First-principles data

* B1 KI(100)/orthorhombic SrGd$_{2}$O$_{4}$(001) junction: r2SCAN+rVV10 with HSE06 band edges (remark: 4f levels left out) hole barrier from KI into SrGd$_{2}$O$_{4}$ 0.277 eV, electron barrier from SrGd$_{2}$O$_{4}$ into KI -0.0999 eV
* HfSi (Cmcm): r²SCAN net spin moment 0.00 Bohr magnetons per atom
* Zn$_{2}$Cr$_{7}$Se$_{3}$S$_{6}$(0001) (P$\bar{3}$1m): r²SCAN WF 4.53 eV
* orthorhombic SiS$_{2}$(010)/cubic SrTiO$_{3}$(100) junction: r2SCAN+rVV10 with HSE06 band edges hole barrier from SiS$_{2}$ into SrTiO$_{3}$ -0.675 eV, electron barrier from SrTiO$_{3}$ into SiS$_{2}$ -0.134 eV